Calculated properties

| Formula | Symmetry | Theory | Average volume per atom [A^3/atom] |
|---|---|---|---|
| CoCu2Al3 | P3m1 | r²SCAN | 13 |
| orthorhombic BiIn₂Te | No. 63 | GGA-PBEsol | 32 |
| LaY5AsP5 | P1 | r²SCAN | 24 |
| monoclinic ordered Mg₀.₇₅Hg₀.₂₅Se | No. 8 | GGA-PBEsol | 27 |
| SbSeCl | P63mc | PET-MAD-S 1.6+D3(BJ) (machine-learned potential) | 28 |
| monoclinic Sn₂Ag₂Ba₃ | No. 12 | GGA-PBEsol | 34 |
| hexagonal ordered Ba₀.₅Sr₀.₅Rh₃Zn₂ | No. 191 | PET-OMat-S (machine-learned potential) | 18 |
| triclinic ordered PdSnTe₃.₅Se₀.₅ | No. 1 | PET-MAD-S 1.6 (machine-learned potential) | 30 |
| Li2HfTiRh2Pb2 | P-4m2 | HSE06 | 16 |
| AgCuIn2Te4 | I-42m | PET-MAD-S 1.6 (machine-learned potential) | 32 |
| orthorhombic PuBr₃ | No. 63 | r2SCAN+D3(BJ) | 30 |
| orthorhombic Ni₃Au₂PdCo | No. 44 | EAM (force field) | 13 |
| monoclinic ZnAgSr₂ | No. 6 | r²SCAN | 32 |
| cubic CdLi₂Sb | No. 225 | LDA | 18 |
| YZr5N6 | C2/m | r²SCAN | 12 |
| tetragonal InY₄S₃ | No. 139 | PET-MAD-S 1.6 (machine-learned potential) | 24 |
| monoclinic ScSbS₃ | No. 11 | LDA | 22 |
| Ba3ZnHgP4 | Cm | r²SCAN | 27 |
| RhNiSi4 | R-3m | GGA-PBEsol | 14 |
| monoclinic PuNa₂Cl₆ | No. 12 | PET-OMat-S (machine-learned potential) | 32 |
| CoPt4Pd | P4/mmm | EAM (force field) | 14 |
| rhombohedral TaCaN₂ | No. 166 | r2SCAN+SOC | 12 |
| orthorhombic In₂Ti₅As | No. 69 | PET-OMAD-S (machine-learned potential) | 17 |
| tetragonal Y₂SiS | No. 141 | GGA-PBEsol | 22 |